First-principles data

formula & case & functional & remark & energetically favoured charge state with the Fermi level at the valence-band maximum of single-layer WS₂ [e] & energetically most favourable defect charge with the Fermi level at the CB edge of a single WS₂ layer [e] \\
\hline
an S vacancy with added NH near the interface of amorphous HfO2 on monolayer WS2 & 1.5 Å into the monolayer WS2 from interface 1 & HISS & one site in one model; shallow levels aren't counted; the passivant doesn't stay bonded at the defect; includes a wider rearrangement of the stack & 1 & 0.00 \\